With HSE06, we obtain for NiZrO3 in R-3, rhombohedral a volumetric mass density of 5.774 g/cm3, a ⟨dNN⟩ of 2.037 Å, a cell length a of 5.317 Å, a c-axis lattice parameter of 13.95 Å and a mean separation ⟨d⟩ between zirconium and its 6 closest neighbors of 2.108 Å.